First-principles data

amorphous SiO2 with 4.1 OH per nm², tris(acetylacetonato)ruthenium adsorbed on a full inhibitor layer of (dimethylamino)trimethylsilane (bound by SiMe3(NMe2) + H* → SiC3H9* + C2H7N; 2.8 per nm²), less one molecule per cell,, 1.45 nm² cell, gas at 10 Pa | transition-state theory on HSE06-D3(BJ)//r2SCAN+rVV10 (remark: not checked against measurements; crowded by its periodic images; one patch of a glass that a learned potential made; the slab has a lower form; with estimated vibrations) | log10 of the equilibrium fractional coverage by the intact molecule, ignoring reactions (250 °C) -7.1